Simulation summary

clean tungsten (110) surface, reaction [C8H20NSi]* + HfCl4 → Cl* + [C8H20NSi]HfCl3* at a full inhibitor layer of butyl(dimethylamino)dimethylsilane (bound by SiMe2(nBu)(NMe2) → SiC8H20N* + ½ H2; 2.0 per nm²), less one molecule per cell,, 1.48 nm² slab cell, gas phase at 10 Pa by transition-state theory on r2SCAN+rVV10 (remark: not checked against measurements; from a constrained structure, not a true saddle; with estimated vibrations) → log10 of the attempt frequency for reaction from the adsorbed state in s⁻¹ at 250 °C 11.3
amorphous HfO2 with 6.7 OH per 100 Å² of surface, reaction O-[C3H9Si]* + Y(MeCp)3 → O-Y(MeCp)2* + [C3H9Si]MeCp (Y(MeCp)3 = tris(methylcyclopentadienyl)yttrium) at a full inhibitor layer of (dimethylamino)trimethylsilane (bound by SiMe3(NMe2) + H* → SiC3H9* + C2H7N; 2.5 per nm²), 1.19 nm² slab cell, gas phase at 10 Pa by transition-state theory on r2SCAN+rVV10 (remark: not checked against measurements; from a constrained structure, not a true saddle; one patch of a glass that a learned potential made; with estimated vibrations) → log10 of the attempt frequency for reaction from the adsorbed state in s⁻¹ at 250 °C 11.1, log k (base 10, k in s⁻¹) for the surface reaction from the adsorbed state at 250 °C -25.4
clean copper (111) surface, reaction [C6H6N]* + RuCpEt(CO)2 → Et* + [C6H6N]Ru(C5H5)(CO)2 (RuCpEt(CO)2 = dicarbonyl(cyclopentadienyl)(ethyl)ruthenium) at a full inhibitor layer of aniline (bound by aniline → C6H6N* + ½ H2; 5.4 per nm²), less one molecule per cell,, 1.48 nm² slab cell, gas phase at 10 Pa by transition-state theory on r2SCAN+rVV10 (remark: not checked against measurements; a lower path may exist; a surface atom is drawn up, over an unknown barrier; from a constrained structure, not a true saddle; with estimated vibrations) → log10 of the attempt frequency for reaction from the adsorbed state in s⁻¹ at 250 °C 12.2, log k (base 10, k in s⁻¹) for the surface reaction from the adsorbed state at 250 °C -30.2
bare TiN(100) slab, reaction Mo(CO)6 → Mo(CO)5* + CO* at a full inhibitor layer of methanesulfonic acid (bound by MeSO3H → CH3SO3* + ½ H2; 5.6 per nm²), less one molecule per cell,, 1.78 nm² slab cell, gas phase at 10 Pa by transition-state theory on r2SCAN+rVV10 (remark: not checked against measurements; a surface atom is drawn up, over an unknown barrier; from a constrained structure, not a true saddle; its electronic state is in doubt; with estimated vibrations) → log10 of the attempt frequency for reaction from the adsorbed state in s⁻¹ at 250 °C 10.6, log k (base 10, k in s⁻¹) for the surface reaction from the adsorbed state at 250 °C -28.2
bare Ru(0001), reaction Hf(NMe2)4 → C8H23HfN4* + H* (by C-H scission; Hf(NMe2)4 = tetrakis(dimethylamido)hafnium) at a full inhibitor layer of (dimethylamino)dimethyl(octyl)silane (bound by SiMe2(nOct)(NMe2) → SiC12H28N* + ½ H2; 1.9 per nm²), 1.57 nm² cell, gas at 10 Pa by transition-state theory on r2SCAN+rVV10 (remark: not checked against measurements; may include the layer's own decomposition; with estimated vibrations) → log10 of the attempt frequency for reaction from the adsorbed state in s⁻¹ at 250 °C 8.6